Ca6Mg2Cu3Ag in #107 was studied in AM05 (remark: doubtful: it includes the strain energy of another functional's geometry), where its formation energy referenced to the P4/mmm phases of Ca3MgAg2 and Ca3MgCu2 equals 3.975 meV/atom.